Computed values

## In<sub>3</sub>GaSe<sub>3</sub>S (space group P3m1), neutral S-on-Se antisite (site 1 of 3), 32-atom cell, from the pure elements
PBE+D3(BJ) results
remark: doubtful
formation energy: -0.27 eV

## SrZrO<sub>2</sub> (space group R3m), (11-20) slab, 7.3 Å film
MACE-MPA-0 (machine-learned potential) results
surface energy: 0.46 J/m2